RPA@PBEsol//r2SCAN+rVV10 predicts that the reaction H2S(g) → S(surface) + H2(g) on S/Ge(100), coverage 0.8 S nm⁻², adsorbed on the clean p(2×2) buckled-dimer reconstruction (1.28 nm² surface cell) (remark: r2SCAN+rVV10 missed its lab check on metals) has an avg. reaction energy, zero to current coverage of -0.74 eV.